First-principles data

| Compound | Space group | Method | Remark | Mixing enthalpy with respect to C2/m PdAu2Sn4 and C2/m PdAu2In4 [meV/atom] |
|---|---|---|---|---|
| PdAu2In3Sn | P-1 | r²SCAN | doubtful: it includes the strain energy of another functional's geometry | -5.995 |
| Pd2Au4InSn7 | #1 | r²SCAN | doubtful: it includes the strain energy of another functional's geometry | 3.177 |